Task: estimate the r2SCAN+rVV10 result for hexagonal Sc$_4$Zr$_5$S$_9$ (space group No. 187).
Answer: V/N 18 Å³/atom

Q: What does r2SCAN give for A15 Nb$_3$Si (space group No. 223)?
A: The formation energy from the elements is -0.4 eV per atom.

Task: estimate the r2SCAN+rVV10 result for ScSiBi4 (space group P-1).
Answer: V/N 30 Å³/atom

Task: estimate the PBEsol+DMFT at 600 K with a fixed double counting, paramagnetic result for tetragonal Ta$_3$Mn$_3$C (space group No. 109) (double counting: fixed, bands: pbesol, kelvin: 600).
Answer: calculated paramagnetic-phase band gap from dynamical mean-field theory 0.0 eV, DMFT quasiparticle mass enhancement m*/m$_b$ 2.42, Sommerfeld coefficient γ per formula unit from DMFT 68.0 mJ/(mol K²), long-lived local magnetic moment (DMFT) 1.64 μB and instantaneous local moment from dynamical mean-field theory 2.59 μB

Task: estimate the r2SCAN result for tetragonal BaCr$_4$O$_6$(210) surface (space group No. 123).
Answer: E$_{surf}$ 1.2 J/m2

Q: What does r2SCAN give for triclinic Sc$_5$Ge$_2$ (space group No. 2)?
A: The calculated VBM–CBM gap is 0.0 eV.

Q: What does r2SCAN give for hexagonal Li$_5$SbSe(10-11) surface (space group No. 194)?
A: The E$_{surf}$ is 0.5 J/m2.

Task: estimate the r2SCAN result for trigonal WRe$_2$OsC$_2$ (space group No. 156).
Answer: V/N 12 Å³/atom